Calculated properties

According to revTPSS, BiInSr in No. 194 has a DOS near EF (about ±0.2 eV) of 0.501 states/eV per atom.

At the rSCAN level, Ga2Mn6CN in No. 123 (-1.5% strain applied along the [001] axis) shows a DOS near EF (about ±0.2 eV) of 0.566 states/eV per atom, a spin polarization P close to the Fermi level of -37.90 % and a maximum atom-resolved spin moment of 3.009 Bohr magnetons.

At the LDA level, PtCu in P3m1 (+2.25% biaxial strain in the (0001) plane) shows a DOS near EF (about ±0.2 eV) of 0.602 states/eV per atom, a strain energy per atom of 16.93 meV per atom and a ⟨σ∥⟩ (tension positive) of 8.667 GPa.

According to LAK, Mg2AuIn in Pmm2 (+2% biaxial strain in the (010) plane) has a DOS near EF (about ±0.2 eV) of 0.314 states/eV per atom and an average Fermi velocity of 10.60 10⁵ m/s.

At the RPBE level, Zn3Pt3Ge2 in No. 160 shows a DOS near EF (about ±0.2 eV) of 0.411 states/eV per atom.

According to LDA, MoNbO4 in No. 65 (at the lattice parameters of NbTiO4) has a DOS near EF (about ±0.2 eV) of 0.754 states/eV per atom, a spin polarization P close to the Fermi level of 4.35 % and a maximum atom-resolved spin moment of 0.202 Bohr magnetons.

According to PBEsol, cobalt disilicide in No. 191 has a DOS near EF (about ±0.2 eV) of 0.967 states/eV per atom, an average Fermi velocity of 3.634 10⁵ m/s and an energy difference ΔE with respect to the fluorite structure of 803.1 meV per atom.

At the LAK level, PtIrGeSi in Pmn21 shows a DOS near EF (about ±0.2 eV) of 0.125 states/eV per atom.